Simulation summary

compound & case & method & result \\
\hline
gas-phase ligand exchange Rh(EtCp)(cod) + Al(CH3)3 → Rh(CH3)(cod) + Al(EtCp)(CH3)2 & cod: 1,5-cyclooctadiene & ωB97X-D3(BJ) & Rh–C bond distance (reacting bond, first reactant) 2.21 angstrom; MBO(Rh–C) for the reacting bond in the first reactant 1.80; q_Hirshfeld(Rh) in the first reactant 0.35 e; length of the aluminum–carbon bond that reacts in the second reactant 1.96 angstrom; MBO of the reacting Al–C bond in reactant 2 1.05; Hirshfeld charge of the aluminum atom in the second reactant 0.59 e \\
product complex of the gas-phase protolysis Rh(MeCp)(chd) + HI → Rh(chd)I + MeCpH & singlet; MeCpH: 1-methylcyclopentadiene, chd: 1,3-cyclohexadiene & ωB97X-D3(BJ) & scissile Rh–C bond distance 2.15 angstrom; MBO of the Rh–C bond that breaks in the reaction 2.02; scissile H–I bond distance 2.73 angstrom; MBO of the H–I bond that breaks in the reaction 0.00; distance between the Rh and I atoms that become bonded in the reaction 2.67 angstrom; Rh-I MBO (bond formed on reaction) 0.76 \\